Computed values

- Nb₂FeGa₃ (space group P6₃/mmc): DFT-PBEsol formation energy -0.4 eV per atom
- Fe₆SiSn₂ (space group P6̄2m): WC formation energy 0.0 eV per atom
- MnCoGe (space group P6̄2m): DFT-HSE06 (remark: doubtful: it includes the strain energy of another functional's geometry) formation energy -0.2 eV per atom
- TiIr₂ (space group Fd3̄m): r2SCAN-L (remark: doubtful: it includes the strain energy of another functional's geometry) formation energy -0.4 eV per atom
- SnSi₃CGe₃ (space group R3m): PET-OMat-S (machine-learned potential) formation energy 0.2 eV per atom
- BiSb3S2Se2Te2 (space group Pm): PET-OMat-S (machine-learned potential) (remark: doubtful: it includes the strain energy of another functional's geometry) formation energy -0.2 eV per atom
- Mg3ZnV2O8 (space group R-3m): DFT-r2SCAN formation energy -2.7 eV per atom
- Ba₆IrPt (space group R3̄): DFT-r2SCAN formation energy -0.4 eV per atom
- CrAsTe (space group Pca2₁): PET-OMat-S (machine-learned potential) formation energy -0.1 eV per atom
- InGa₂Te₃ (space group C2/m), 2D form, 1-layer: rev-vdW-DF2 formation energy -0.2 eV per atom
- Zr₂AuAg (space group P4/mmm): DFT-r2SCAN formation energy -0.3 eV per atom
- ZrRuRhGa (space group F4̄3m): DFT-HSE06 (remark: doubtful: it includes the strain energy of another functional's geometry) formation energy -1.0 eV per atom